Calculated properties

crystal	symmetry	system	method	remark	A_iso(¹³C) [MHz]	dipolar ¹³C hyperfine coupling constant T (A∥ = a_iso + 2T) [MHz]
4H-SiC	P63mc	vacant silicon site neighboring fluorine incorporated on the carbon sublattice, 4H polytype, charge +2, spin 3/2, on the hexagonal site of Si and the quasi-cubic site of C, about Cs symmetry, nucleus: C with 3 Si at 1.84 to 1.85 Å, with the most spin, mean of 3 alike	r2SCAN on HSE06 geometries	a state with opposed spins is lower; not HSE06's ground state; in a test radical the isotropic part was over 25% off the all-electron value	52.2	21.7